DFT results

With HSE06, we obtain for the complex formed by interstitial O and a substitutional S impurity at the O site in monoclinic hafnia (remark: S_O–O_i(+2) has rearranged away from the named sites) a binding energy (positive if they attract) (Fermi level at mid-gap) of 1.42 eV.